Calculated properties

formula  symmetry  case  functional  remark  result
NbWO4  I41md  -  DFT (r2SCAN)  -  a-axis length 6.926 Å; unit-cell edge length c 5.719 Å
NbCo₂Cu  Fm3̄m, No. 225  (110) surface plane, film 4.1 angstroms in thickness  hybrid DFT (HSE06)  doubtful: it includes the strain energy of another functional's geometry  surface energy σ 2.55 J/m2
Y₂IrSi₂  C2/m, No. 12  (010) surface plane, film 4.2 angstroms in thickness  DFT (r2SCAN)  -  average nearest-neighbor distance 2.564 Å; distance between the top and bottom atomic planes of the slab 2.452 Å; smallest interatomic separation 2.349 Å
NiCu  P6₃/mmc, No. 194  (101̄0) surface plane, film 4.3 angstroms in thickness  DFT (LDA)  doubtful: it includes the strain energy of another functional's geometry  surface energy σ 2.60 J/m2
Co₈Li₃ZnGe₄  I4/mmm, No. 139  -  DFT (r2SCAN)  -  mean density of states in a window of roughly ±0.4 eV centred on E_F 0.471 states/eV per atom; E_mix (ref. Co₂ZnGe and Co₂LiGe, both P4/mmm) -33.38 meV per atom
Sr₂In₂O₅  -  (100)-oriented film, slab thickness of about 14 Å, indexed in the ordered cell, Sr atoms nearest the surface replaced with Pb  rev-vdW-DF2  -  electron affinity (EA) 3.29 eV
CuZn₃Ga  Cmcm, No. 63  (010) surface plane, film 5.7 angstroms in thickness  DFT (LDA)  doubtful  mean density of states in a window of roughly ±0.2 eV centred on E_F 0.243 states/eV per atom
AlB2-type NbB2  P6/mmm  Re substituting for Nb, 1 in 8  PBEsol+DMFT  -  largest long-lived d-shell local moment in the paramagnetic state 0.112 μB; maximum equal-time d-shell moment 1.678 μB
La2NiCuGe4  C2  Ga substituting for Ge (site 2 of 4), 1 in 16  DFT (r2SCAN)  -  mean density of states in a window of roughly ±0.4 eV centred on E_F 0.350 states/eV per atom
TiV₃  P4/nmm, No. 129  (101) surface plane, film 8.7 angstroms in thickness  vdW-DF-C09  doubtful: it includes the strain energy of another functional's geometry  surface energy σ 2.94 J/m2
Ta5CdS12  P3  far pair  HSE06+D3(BJ)  doubtful: it includes the strain energy of another functional's geometry  E_int of the pair (< 0 for attraction) -1.233 eV
Mg₅Zn  R32, No. 155  mercury replacing zinc (Hg_Zn), sublattice concentration 1/8  r2SCAN+SOC  doubtful  mean density of states in a window of roughly ±0.4 eV centred on E_F 0.301 states/eV per atom
Ta5Nb6Pd  Immm  (001) surface, 20.6 Å film  DFT (PBEsol)  -  calculated energy band gap 0.00 eV
LiH2SeI  Pmma  As substituting for Se, 1 in 8  hybrid DFT (HSE06)  doubtful: the result may have an error that comes from the set-up or the analysis  largest atomic spin magnetic moment 0.107 μB
MgIrRhAl  F4̄3m, No. 216  (110) surface plane, film 6.4 angstroms in thickness  DFT (r2SCAN)  doubtful  mean density of states in a window of roughly ±0.2 eV centred on E_F 0.621 states/eV per atom
PdAuSn  I4mm, No. 107  -  OFR2  doubtful: it includes the strain energy of another functional's geometry  formation energy from the elements -0.26 eV per atom
RuCoNiAl  I4̄m2, No. 119  (100) surface plane, film 3.6 angstroms in thickness  hybrid DFT (HSE06)  doubtful: it includes the strain energy of another functional's geometry  surface energy σ 2.13 J/m2
Zn₅Te₃Se₂  C2, No. 5  -  Stillinger-Weber (force field)  -  V/N 26.1 Å3/atom
PdSn6Bi2  P31m  -  optB88-vdW  -  mean density of states in a window of roughly ±0.4 eV centred on E_F 0.443 states/eV per atom
LiCdInSe₃  Cm, No. 8  chlorine replacing selenium (Cl_Se) (next to 1 Cd, 2 In and 1 Li), sublattice concentration 1/18  hybrid DFT (HSE06)  doubtful: it includes the strain energy of another functional's geometry  substitution energy E_sub 0.84 eV
HfZrNb2Si2  I4mm  (100) surface, 3.8 Å film  DFT (r2SCAN)  -  mean density of states in a window of roughly ±0.2 eV centred on E_F 1.303 states/eV per atom
SrOs2O6  P-31m  (10-11) surface, 10.2 Å film  DFT (r2SCAN)  -  average nearest-neighbor distance 1.935 Å; distance between the top and bottom atomic planes of the slab 9.278 Å; smallest interatomic separation 1.748 Å
Ca₂Y₂Au₃  R3̄m, No. 166  (101̄1) surface plane, film 8.5 angstroms in thickness  DFT (PBEsol)  -  mean density of states in a window of roughly ±0.2 eV centred on E_F 0.737 states/eV per atom
InAlS2  Ima2  Zn substituting for Al, 1 in 8  DFT (LDA)  doubtful: it includes the strain energy of another functional's geometry  substitution energy E_sub 1.49 eV